Calculated properties

Within r2SCAN+U and HSE06, rhombohedral Sr6YFe(BO3)6 (R-3) is found to have an electronic permittivity of 3.07, an ionic permittivity of 7.79, a refractive index of 1.75, a birefringence of 0.032, a reflectance below the gap of 0.075 and an electronic polarisability of 38.5 Å³ per formula unit.